DFT results

With HSEsol, we obtain for Mg4SnN4 (space group P-43m) a calculated smallest direct gap of 1.754 eV.

Calculations on ordered AlP0.5As0.5 (space group R3m, no. 160) (+1.5% [0001] uniaxial strain) with HSE06@PBE yield a calculated smallest direct gap of 2.854 eV.

With PBE0@PBE, we obtain for KBiZr2O6 (space group Pmm2, no. 25) a calculated smallest direct gap of 5.541 eV.

Calculations on SnO2 (space group P3_121, no. 152) (under biaxial strain of +1% in the (10-10) plane, other dimensions fixed) with PBE0 yield a calculated smallest direct gap of 4.183 eV. Measurements on SnO2 (P42/mnm) find a band gap of 3.5 eV (n-type electrode).

Calculations on ordered GaSe0.75S0.25 (space group P3m1, no. 156) with PBE0@PBE yield a calculated smallest direct gap of 2.372 eV.

Calculations on Ca2CdSnCl8 (space group P4mm, no. 99) with PBE0@PBE yield a calculated smallest direct gap of 4.218 eV.

With DFT-PBE, we obtain for TaNbV2O10 (space group Amm2) (+3% biaxial strain in the (001) plane) a calculated smallest direct gap of 1.795 eV.

Calculations on GeSi2 (space group Imma, no. 74) (at 1.5 GPa) with PBE0@PBE yield a calculated smallest direct gap of 2.159 eV.

With DFT (r2SCAN), we obtain for ordered Ge0.25Si0.75O2 (space group Cmmm, no. 65) a calculated smallest direct gap of 4.337 eV.

Calculations on a freestanding sheet of ordered Hf0.5Zr0.5Se2 with HSE06@PBE yield a calculated smallest direct gap of 1.234 eV.

With DFT-PBE, we obtain for MgZn2S3 (space group Pmn2_1, no. 31) (at the lattice parameters of MgCd2S3) a calculated smallest direct gap of 1.778 eV.

With DFT (r2SCAN), we obtain for Ge2In2STe4 (space group Cm, no. 8) (remark: doubtful: the gap is so narrow that the bands may be crossed or inverted) a calculated smallest direct gap of 0.619 eV.

Calculations on AlB7N8 (space group Cmm2, no. 35) (-1.5% [100] uniaxial strain) with GLLB-SC yield a calculated smallest direct gap of 6.973 eV.

Calculations on ordered In0.25Ga0.75S (space group P3m1, no. 156) (under biaxial strain of +2% in the (0001) plane, other dimensions fixed) with vdW-DF-cx yield a calculated smallest direct gap of 1.041 eV.

With DFT-PBEsol, we obtain for Sr2ZrTiO6 (space group Fm-3m) a calculated smallest direct gap of 2.439 eV.

With PW91, we obtain for a sheet of InTe (+2% biaxial strain in its plane) a calculated smallest direct gap of 1.105 eV.

With GFN1-xTB (tight binding), we obtain for SnSi6C7 (space group R3m) (+2% biaxial strain in the (11-20) plane, other dimensions held) a calculated smallest direct gap of 2.524 eV.

With rev-vdW-DF2, we obtain for SnPbBr4 (space group P2/m, no. 10) (strained +3.6% in shear between [010] and [001]) a calculated smallest direct gap of 2.052 eV.

Calculations on a freestanding sheet of ordered Hf0.5Zr0.5SSe (isotropic in-plane strain of -0.75%) with PBE0@PBE yield a calculated smallest direct gap of 2.239 eV.

With PBE+D3(BJ), we obtain for Mg2ZnO3 (space group P-3m1, no. 164) ((0001) plane strained biaxially by +1%) a calculated smallest direct gap of 3.160 eV.

Calculations on ordered Ge1.5Si1.5N4 (space group P-6, no. 174) (under biaxial strain of +2.4% in the (0001) plane, other dimensions fixed) with hybrid DFT (HSE06) yield a calculated smallest direct gap of 4.118 eV.

Calculations on ordered Sc0.6Al0.4N (space group I4/mmm, no. 139) with HSE03 yield a calculated smallest direct gap of 1.208 eV.

Calculations on wurtzite ZnS (space group P6_3mc, no. 186) with DFT (r2SCAN) yield a calculated smallest direct gap of 2.790 eV. Experimentally, it has a band gap of 3.91 eV (2H, 2 K, gap at Gamma).

Calculations on NaCoO2 (space group P-3m1, no. 164) with GW (G0W0@PBE) yield a calculated smallest direct gap of 2.036 eV.